## Al₃Ni in Pnma, No. 62, native Ni interstitial
r²SCAN results
remark: not checked against measurements
migration volume along b: 3.7 Å³
Vineyard attempt frequency along b: 4.2 THz
unstable-mode frequency (magnitude) at the saddle point for diffusion along the b axis: 1.9 THz